Formula & Space group & Functional & Atomic volume [Å³ per atom] \\
\hline
Cu3SbTe4 & I-42m, no. 121 & r²SCAN & 27.9 \\
V9S16 & Pm, no. 6 & r²SCAN & 18.0 \\